monoclinic Sr3Ni2Ga3 (C2/m)
functional: r2SCAN
free-carrier plasma energy without interband screening: 3.93 eV
minimum Drude plasma frequency over polarization directions: 2.84 eV
position of the lowest plasmon resonance: 11.32 eV
plasmonic quality factor −ε_1/ε_2 at 633 nm: 0.43
α_s (opaque sample): 38 %
light transmittance τ_v of a 10 nm layer: 38 %

hexagonal Hf6RuSi2 (P-62m)
functional: r2SCAN
free-carrier plasma energy without interband screening: 3.52 eV
minimum Drude plasma frequency over polarization directions: 2.61 eV
position of the lowest plasmon resonance: 18.31 eV
plasmonic quality factor −ε_1/ε_2 at 633 nm: 0.03
α_s (opaque sample): 42 %
light transmittance τ_v of a 10 nm layer: 26 %

tetragonal BaPd2GeSe4 (I-42m)
functional: r2SCAN+rVV10
free-carrier plasma energy without interband screening: 1.92 eV
minimum Drude plasma frequency over polarization directions: 1.65 eV
position of the lowest plasmon resonance: 14.44 eV
α_s (opaque sample): 65 %
light transmittance τ_v of a 10 nm layer: 55 %
spectral extent of optical hyperbolicity: 0.00 eV

LaPd6Sb4 (P-6m2)
functional: r2SCAN
free-carrier plasma energy without interband screening: 3.60 eV
minimum Drude plasma frequency over polarization directions: 3.14 eV
position of the lowest plasmon resonance: 14.53 eV
plasmonic quality factor −ε_1/ε_2 at 633 nm: 0.22
α_s (opaque sample): 42 %
light transmittance τ_v of a 10 nm layer: 37 %